Simulation summary

VHf<sub>2</sub>C<sub>3</sub> (No. 71) / DFT (r2SCAN) (remark: doubtful: it includes the strain energy of another functional's geometry) / ΔH<sub>mix</sub> relative to HfC (Fm-3m) and VC (Fm-3m): 114.9 meV atom⁻¹